DFT results

Formula  System  Method  Remark  Result
polar Pca2₁ HfO2 containing Ba on 3.12% of cation sites together with compensating O-site vacancies on 1.56% of O sites  (111) layer strained biaxially by +1%, random alloy modelled by a single Hf31BaO63 SQS, no domain walls, long axis as 1 and polarization direction as 3, fluorite taken as the nonpolar reference  r²SCAN+rVV10  -  clamped-ion piezoelectric coefficient e33 0.58 C m⁻²; internal-strain part of the piezoelectric stress constant e33 -1.94 C m⁻²; clamped-ion elastic constant C33 429 GPa
polar Pca2₁ ZrO2 containing Al on 6.25% of cation sites together with compensating O-site vacancies on 1.56% of O sites  (001) layer strained biaxially by -3%, random alloy modelled by a single Zr30Al2O63 SQS, no domain walls, long axis as 1 and polarization direction as 3, fluorite taken as the nonpolar reference  r²SCAN+rVV10  functionals disagree widely  clamped-ion piezoelectric coefficient e33 0.63 C m⁻²; internal-strain part of the piezoelectric stress constant e33 -0.91 C m⁻²